Computed values

When the H-S pair ($\mathrm{H_{i}}$–$\mathrm{S_{O}}$) in baddeleyite-type hafnium(IV) oxide (on the O site with 3 Hf neighbours at a mean 2.08 Å, net spin 0 μB at charge +3 and 1 μB at charge +2) is calculated with HISS (remark: it has rearranged away from the named sites; a lower electronic state was found; one charge is never the lowest (negative U); the host also self-traps holes; such values missed their lab check), the vertical emission energy if radiative (hole capture at charge +2) is 0.18 eV and the vertical photoionization energy (hole release from charge +3) is 5.39 eV.